Simulation summary

According to DFT (r2SCAN), LuCoSn (No. 62) has a stiffness matrix element C44 of 53.4 GPa, a stiffness matrix element C55 of 58.5 GPa and a stiffness matrix element C66 of 54.6 GPa.